Compound; Symmetry; System; Functional; Result
CoCdAs; P4/nmm; (100) surface, 6.0 Å film; DFT-PBEsol; "DOS within ~0.2 eV of EF 0.820 states/eV per atom; highest spin magnetic moment among all atomic sites 0.001 μ_B"
Ga3Al2P2As3; Cm, #8; point defect V_As^{0} (next to 4 Ga), 30-atom cell, from the pure elements; DFT-PBEsol; defect formation energy 3.1 eV
LiH (110); Fm-3m, #225; 11.4 Å film; DFT-r2SCAN; EA 0.9 eV
MoTaV2O8; Cm, #8; -; DFT-PBE; "calculated density 5.494 g/cm³; ⟨dNN⟩ 1.897 Å; lattice parameter a 12.41 Å; unit cell dimension b 3.853 Å; c-axis length 6.689 Å; angle between the a and c axes of the conventional cell 106.8 deg"